Calculations on Sr2MgCu4Zn3 (P-4m2) with DFT-r2SCAN yield a mean Bader basin volume (Sr) of 19.2 Å³, a mean Bader basin volume (Mg) of 8.4 Å³, a mean Bader basin volume (Cu) of 22.0 Å³ and a mean Bader basin volume (Zn) of 19.9 Å³. With r²SCAN+U+rVV10, we obtain for C₂H₁₄F₄N₂O₂V (No. 2) a mean Bader basin volume (N) of 12.2 Å³, a mean Bader basin volume (H) of 3.8 Å³, a mean Bader basin volume (V) of 7.1 Å³, a mean Bader basin volume (C) of 9.4 Å³, a mean Bader basin volume (O) of 16.4 Å³ and a mean Bader basin volume (F) of 14.3 Å³.